Within optB88-vdW//r2SCAN+rVV10, the reaction Ru(dmbd)(CO)3 → C9H9O3Ru* + H* (by C-H scission; Ru(dmbd)(CO)3 = tricarbonyl(2,3-dimethylbutadiene)ruthenium) at a full inhibitor layer of 3-hexyne (bound by hexyne → C6H9* + ½ H2; 3.2 per nm²) on bare Ru(0001) (1.57 nm² cell) (remark: not checked against measurements; a product has no bond to the surface, and might desorb; the inhibitors move aside, over an unknown barrier) is found to have a reaction energy (from the separated reactants to the adsorbed products) of 0.82 eV.
the reaction N2H4* → 2 NH2* on Mo(110) precovered with 1.7 (CH3)3CN per nm² (1.75 nm² cell) was studied in RPBE//rev-vdW-DF2 (remark: not checked against measurements), where its reaction energy (each species adsorbed separately) equals -2.71 eV.
The reaction GeH4 → GeH3* + H* (with the H going to the surface's O, opening one of the surface's Si-O bonds) on dried a-SiO$_2$ substrate with strained Si exposed at the surface and free OH at 1.4 groups/nm² (1.45 nm² cell) was studied in rev-vdW-DF2//r2SCAN+rVV10 (remark: not checked against measurements; one patch of a glass that a learned potential made; the slab has a lower form), where its reaction energy (from the separated reactants to the adsorbed products) equals -1.05 eV.